diffusion of the pair of substitutional O and a vacancy on N sites along the Σ5 (001) twist grain boundary in rock-salt TiN
functional: DFT-PBEsol
remark: not checked against measurements
segregation energy of the defect from the TiN lattice interior (negative = trapped at the boundary): -1.75 eV